1. Li2SrSn2Te4 (R-3m): a fit to the RPA's screening (on r2SCAN's bands) range-separation parameter of the model dielectric function 1.12 Å⁻¹
2. Zr11ScLiO23 (P1): DFT-r2SCAN compression modulus 186 GPa
3. MgB2N2 (R-3m): DFT-r2SCAN mass per unit volume 3.40 g/cc, decomposition energy ΔEd (compound minus competing phases) 409 meV per atom, cohesive energy of the solid 5.43 eV/atom
4. Be3CdSe4 (I-42m): r2SCAN+rVV10 formation enthalpy -0.84 eV/atom
5. Ba3CaF8 (I4/mmm): DFT-r2SCAN volume per atom 18.1 A^3/atom
6. GaF (P4/nmm): DFT-r2SCAN mass per unit volume 4.59 g/cc, cohesive energy of the solid 3.49 eV/atom
7. SnIn2CdN4 (I-42m): HSE06+D3 formation enthalpy 0.08 eV/atom
8. NaOH·H2O (Pbca): r2SCAN+rVV10 shear modulus 14 GPa, tensile modulus 37 GPa
9. Pb2RbI5 (I4/mcm): G0W0 with the Bethe-Salpeter equation (from r2SCAN) theoretical optical bandgap at the G0W0/BSE level 3.08 eV, energy of the lowest-lying direct excitonic state at the G₀W₀+BSE level 3.17 eV, theoretical exciton binding energy Eb accounted for in the optical band gap 0.23 eV
10. PdRhLaSi2 (I-4m2): DFT-r2SCAN net spin moment 0.00 μB/atom
11. AlYN2 (Pnma): DFT-r2SCAN mass per unit volume 4.97 g/cc, decomposition energy ΔEd (compound minus competing phases) 132 meV per atom, cohesive energy of the solid 5.99 eV/atom
12. CdGeN2 (Pna21): DFT-r2SCAN r2SCAN high-frequency relative permittivity 6.12
13. AcAsS (P21/m): DFT-r2SCAN formation enthalpy -1.90 eV/atom
14. Al4GaTi2Ge (C2/m), (001) face: DFT-PBEsol γ_surf 1.71 J m⁻²
15. TaI2Cl2 (Immm): HSE06 with spin-orbit coupling difference between the direct and fundamental band gaps (HSE06+SOC) 0.00 eV, SOC-induced band gap narrowing (HSE06) 0.07 eV
16. Ti2Hf5N8 (C2/m): DFT-r2SCAN volume per atom 11.6 A^3/atom